At the HSE06 (relaxed in HSE06) + transition-state theory with r2SCAN prefactors level, oxygen vacancy in 3:2:1 amorphous In-Ga-Zn oxide (In:Ga:Zn cation ratio) (simulation cell of 174 atoms, sample ID 5) (remark: a learned potential made the glass; not checked against measurements) shows an activation energy of diffusion for the defect in the +2 charge state, 100–400 °C of 1.35 eV and a log10 of the diffusion prefactor in cm²/s (charge +2, 100 to 400 °C) of -1.1. According to DD-PBE0 + transition-state theory with r2SCAN prefactors, O vacancy in amorphous In–Ga–O with a cation ratio In:Ga of 1:1 (simulation cell of 180 atoms, sample ID 4) (remark: a learned potential made the glass; not checked against measurements; corrected for the glass's own relaxation) has an activation energy of diffusion for the defect in the +2 charge state, 100–400 °C of 1.64 eV and a log10 of the diffusion prefactor in cm²/s (charge +2, 100 to 400 °C) of -0.8. At the DD-PBE0 + transition-state theory with r2SCAN prefactors level, oxygen vacancy in 4:2:3 amorphous In-Ga-Zn oxide (In:Ga:Zn cation ratio) (simulation cell of 168 atoms, sample ID 3) (remark: a learned potential made the glass; not checked against measurements; corrected for the glass's own relaxation) shows an activation energy of diffusion for the defect in the +2 charge state, 100–400 °C of 1.65 eV and a log10 of the diffusion prefactor in cm²/s (charge +2, 100 to 400 °C) of -0.9. At the HSE06 + transition-state theory with r2SCAN prefactors level, oxygen vacancy in 2:3:1 amorphous In-Ga-Zn oxide (In:Ga:Zn cation ratio) (sample-averaged value) (remark: a learned potential made the glass; not checked against measurements) shows an activation energy of diffusion for the defect in the +2 charge state, 100–400 °C of 1.52 eV. According to HSE06 (relaxed in HSE06) + transition-state theory with r2SCAN prefactors, interstitial H in amorphous In-Ga oxide (In:Ga = 3:1) (180-atom sample no. 8) (remark: a learned potential made the glass; the activation energy is too high, to judge by measurements) has an activation energy of diffusion for the defect in the +1 charge state, 100–400 °C of 1.49 eV and a log10 of the diffusion prefactor in cm²/s (charge +1, 100 to 400 °C) of -1.6. According to HSE06 (relaxed in HSE06) + transition-state theory with r2SCAN prefactors, H interstitial in amorphous In-Ga-Zn-O (In:Ga:Zn = 2:2:1) (simulation cell of 168 atoms, sample ID 7) (remark: a learned potential made the glass; the activation energy is too high, to judge by measurements) has an activation energy of diffusion for the defect in the +1 charge state, 100–400 °C of 1.18 eV and a log10 of the diffusion prefactor in cm²/s (charge +1, 100 to 400 °C) of -1.4. At the HSE06 + transition-state theory with r2SCAN prefactors level, interstitial H in amorphous In-Ga-Zn oxide (In:Ga:Zn = 3:1:1) (mean over samples) (remark: a learned potential made the glass; the activation energy is too high, to judge by measurements) shows an activation energy of diffusion for the defect in the +1 charge state, 100–400 °C of 1.28 eV. At the HSE06 + transition-state theory with r2SCAN prefactors level, oxygen vacancy in 1:1:4 amorphous In-Ga-Zn oxide (In:Ga:Zn cation ratio) (simulation cell of 156 atoms, sample ID 5) (remark: a learned potential made the glass; not checked against measurements; corrected for the glass's own relaxation) shows an activation energy of diffusion for the defect in the +2 charge state, 100–400 °C of 1.39 eV and a log10 of the diffusion prefactor in cm²/s (charge +2, 100 to 400 °C) of -1.3.